α-La₂W₂O₉(001) surface, terminated by O over O and O by r2SCAN -> surface energy per unit area 0.6 J m⁻²
VO(AsO₄) (No. 62), (100) surface, terminated by O over O₂As by r2SCAN -> surface energy per unit area 0.6 J m⁻²
RhZn₅(103) surface (No. 71), terminated by RhZn₅ over RhZn₅ by r2SCAN -> isotropic surface stress f (tensile positive) 3.1 N/m
ZnSe (F-43m), N migration by the vacancy mechanism, zinc-blende, on Se's site, paired with a vacancy of Se, charge -1 by r2SCAN -> three-dimensional migration energy 2.81 eV, highest transition state energy for dopant hopping 2.81 eV